Simulation summary

At the rev-vdW-DF2//r2SCAN+rVV10 level, the etch step *AsH + HF(g) → F (on 1 In) + *AsH-H (HF splitting its H-F bond; once the site has reacted with 1 HF) on (110) face of InAs with no preadsorbed species (1.57 nm² cell) (remark: not checked against measurements) shows a ΔE_ads prior to reaction (< 0 when bound) of -1.05 eV.
At the r2SCAN-D4/SMD//B3LYP-D4 level, the reaction in which HO2⁻ in water oxidizes the silicon–silicon bond of the Si model cluster Si(SiH3)F2-SiH3 (4 further explicit waters, etchant at 1 mol/L, multistep oxidation) (remark: this method missed its lab check; the change with temperature is unreliable; a deeper minimum may come first, from which it would be higher) shows a log10 of the pseudo-first-order Eyring rate constant per bond in s⁻¹ at 80 °C and 1 mol/L etchant of 8.7.
According to r2SCAN+rVV10, EtOH adsorbed on zinc-blende ZnS(110), with one H2S for each top Zn, a third of them split into SH and H (coverage 0.82 per nm², intact) (remark: not checked against measurements) has an adsorption energy (negative if bound) of -0.58 eV.
At the PBE0-D3(BJ)/SMD//B3LYP-D4 level, aqueous HF attack on the Si-H bond of Si(SiH3)2(OH)-H, a cluster model of silicon, in the presence of H3O⁺ (3 further explicit waters, etchant at 1 mol/L, its parts already together, associative path) (remark: this method missed its lab check) shows a G(reactant complex) − G(separated reactants) at 25 °C of 23.0 kJ/mol, a free energy of TS1 with respect to the isolated reactants at 25 °C (Si–F formation with 2 H transfers) of 47.0 kJ/mol, a G(adduct intermediate) − G(separated reactants) at 25 °C of 25.9 kJ/mol, a ΔG‡ of TS2 measured from the separated reactants at 25 °C (Si–H scission and 2 H transfers) of 64.4 kJ/mol and a Gibbs energy ΔG of the post-reactive complex relative to the reactants at infinite separation (25 °C) of -57.7 kJ/mol.